First-principles data

Compound & Symmetry & System & Functional & Remark & Result \\
\hline
C_O + H near the interface of amorphous SiO2 on amorphous InGaZnO4 & - & depth in a-InGaZnO4 = 4.0 Å, relative to interface 1 & TASK & one site in one model; one charge is only metastable; the glass itself may hold the carrier; the passivant doesn't stay bonded at the defect; includes a wider rearrangement of the stack; an unsure charge correction; its depth differs with its charge; the same calculation in HSE06 missed its lab check & transition level above valence band of amorphous InGaZnO4 (+7/+6) 2.95 eV \\
beta-gallium sesquioxide & C2/m & Li-on-Ga substitution (LiGa), charge -1, spin 1/2, on the Ga site with 4 O at a mean 1.84 Å, about Cs symmetry, nucleus: Ga with 6 O at 1.93 to 2.10 Å, 2.01 Å from the atom with the most spin, mean of 2 alike & HSE06 & - & quadrupole coupling eQVzz/h of ⁶⁹Ga 13.0 MHz; field-gradient asymmetry η 0.30; net spin on the atom (in its Voronoi cell) -0.007 electrons; net s spin on the atom (in its PAW sphere) -0.004 electrons; net p spin on the atom (in its PAW sphere) -0.007 electrons \\
Y–O bond cleavage in YF2(H2O)-OY(OH)2(H2O) (a cluster model of Y2O3) by HF together with H3O⁺ in aqueous solution & - & pathway with the new ligand coordinating to the metal first, 3 additional explicit waters, preformed etchant complex at 1 mol/L & ωB97M-V/C-PCM//B3LYP-D4 & this method missed its lab check; the change with temperature is unreliable; the metal has fewer neighbors than in many solids, so may react far more easily than its film; the metal may hold too few waters; ωB97M-V's barriers on metals are below measured ones; forms with a further bridge, which can be much lower, were left out & log10 of the Eyring rate per bond in s⁻¹ (80 °C, 1 mol/L of preassociated etchant) 7.0 \\
O diffusing outward at the Pt(111) surface & - & initial state: most stable site 2.15–4.3 Å deep, final state: most stable subsurface site down to 2.15 Å, moving atom: the most weakly adsorbed of 7 O per cell (14.8 nm⁻²), others remain adsorbed & r2SCAN+rVV10 on rescaled rev-vdW-DF2 geometries & not checked against measurements; metastable, as a structure with a displaced host atom lies lower; the saddle leads to a state with a displaced host atom; not the effective barrier, as the route passes a lower minimum that would trap the atom & energy of the saddle point relative to the starting site (without zero-point energy) 0.69 eV \\